DFT results

With r2SCAN+rVV10 shifted to the HSE06 gap, we obtain for Rb$_{3}$Pb$_{2}$NpS$_{6}$ (rubidium lead neptunium sulfide) (C2/m, no. 12) a long-wavelength limit of the optical refractive index n$_{∞}$ of 2.50, an ion-clamped dielectric constant of 6.24, a refractive index at a wavelength of 589 nm of 2.74, a double refraction at long wavelengths of 0.316, a birefringence at a wavelength of 589 nm of 0.416 and a lowest photon energy with direct absorption coefficient α$_{dir}$ ≥ 1 μm⁻¹ of 1.51 eV.
Calculations on LaCuGa$_{2}$Al intermetallic (I$\bar{4}$m2, no. 119) with DFT-r2SCAN yield a La 5d contribution to N(E$_{F}$) in states per eV per La atom of 0.49, a La 4f contribution to N(E$_{F}$) in states per eV per La atom of 0.062, a Cu 3d contribution to N(E$_{F}$) in states per eV per Cu atom of 0.081, a Ga 4s contribution to N(E$_{F}$) in states per eV per Ga atom of 0.015, a Ga 4p contribution to N(E$_{F}$) in states per eV per Ga atom of 0.24 and an Al 3p contribution to N(E$_{F}$) in states per eV per Al atom of 0.13.
With DFT-r2SCAN, we obtain for CGeMo$_{2}$ (P6$_{3}$/mmc, no. 194) a nearest-neighbour bond length d(Mo–C) of 2.13 Å and a nearest-neighbour bond length d(Mo–Ge) of 2.69 Å.
With DFT-r2SCAN, we obtain for Sc$_{6}$Cu$_{2}$Zn intermetallic (Immm, no. 71) a Sc 3d contribution to N(E$_{F}$) in states per eV per Sc atom of 0.84, a Cu 3d contribution to N(E$_{F}$) in states per eV per Cu atom of 0.080 and a Zn 3d contribution to N(E$_{F}$) in states per eV per Zn atom of 0.012.
With DFT-r2SCAN, we obtain for Sc$_{5}$Sn$_{3}$ intermetallic (P6$_{3}$/mcm, no. 193) an enthalpy of formation of -0.75 eV/atom.
Calculations on Pd$_{2}$MnAl intermetallic (P4/mmm, no. 123) with DFT-r2SCAN yield a R(450 nm) of 56 %, a R(550 nm) of 55 %, a R(633 nm) of 57 % and a R(650 nm) of 58 %.
Calculations on PbTiO$_{3}$ (lead titanium oxide) (P2$_{1}$/m, no. 11) with r2SCAN+rVV10 yield an effective mass of holes at 4° to the bc-plane normal of 1.1 mₑ, a b-axis hole effective mass of 1.2 mₑ and a hole band mass in a direction inclined at 4° to [001] of 2.1 mₑ.
With r2SCAN+rVV10, we obtain for RbNaNpCl6 (P-31c) a c-axis hole mass m$_{h}$,c of 44 mₑ.
Calculations on CaNi$_{4}$As$_{2}$ (calcium nickel arsenide) (P4$_{2}$/mnm, no. 136) with DFT-r2SCAN yield a Ni quadrupolar coupling constant C$_{Q}$ (absolute value) of 6.44 MHz, a highest pure quadrupole resonance frequency of nickel of 3.44 MHz, a zz component of the As electric-field-gradient tensor in its principal axis system of 5.12 ×10²¹ V/m², an EFG asymmetry (As) of 0.44, an As quadrupolar coupling constant C$_{Q}$ (absolute value) of 38.5 MHz and a highest pure quadrupole resonance frequency of arsenic of 19.9 MHz.
Calculations on Ni$_{4}$PdAu intermetallic (F$\bar{4}$3m, no. 216) with DFT-r2SCAN yield a Drude plasma energy ħΩ_p of 4.86 eV, a √⟨v_F²⟩ of 3.55 ×10⁵ m/s, a ρ·λ of 9.90 ×10⁻¹⁶ Ω m² and a spin polarization of the current of 38 %.
Calculations on ScRhIrGa (Pmmm) with DFT-r2SCAN yield an average volume per atom of 14.9 A^3/atom.
Calculations on C$_{6}$H$_{16}$Cl$_{2}$CuN$_{8}$O$_{2}$S$_{2}$ (P2$_{1}$/c, no. 14) with r2SCAN+rVV10 yield a valence band edge splitting ΔE$_{v}$ between spin channels of 0.00 eV and an opposite-spin conduction band edge above the CBM of 2.81 eV.
With DFT-r2SCAN, we obtain for NaSeO₂Br (P2₁/m, No. 11) a r2SCAN gap without SOC of 1.94 eV.
Calculations on La$_{3}$MgCo intermetallic (C2/m, no. 12) with DFT-r2SCAN yield a R(450 nm) of 60 %, a R(550 nm) of 60 %, a R(633 nm) of 60 % and a R(650 nm) of 60 %.
With r2SCAN+U, we obtain for Ag$_{2}$Mn$_{3}$O$_{8}$ (silver manganese oxide) (C2/m, no. 12) an Ag 4d orbital occupancy per atom of 9.5, a mean energy of the filled silver 4d states measured from the Fermi level of -2.64 eV, a Mn 3d orbital occupancy per atom of 4.8, a mean energy of the filled manganese 3d states measured from the Fermi level of -4.51 eV, an O 2p orbital occupancy per atom of 4.9 and a mean energy of the filled oxygen 2p states measured from the Fermi level of -3.70 eV.
Calculations on La$_{2}$Cu$_{7}$Zn$_{2}$Al intermetallic (P2/m, no. 10) with DFT-r2SCAN yield a Drude plasma energy ħΩ_p of 4.22 eV, a √⟨v_F²⟩ of 4.83 ×10⁵ m/s, a ρ·λ of 14.2 ×10⁻¹⁶ Ω m², a lowest Drude plasma frequency of 3.52 eV, a highest plasma frequency ω$_{p}$ in any direction of 5.17 eV and an electrical resistivity times electron mean free path (ρ·λ) for transport along the best axis of 9.98 ×10⁻¹⁶ Ω m².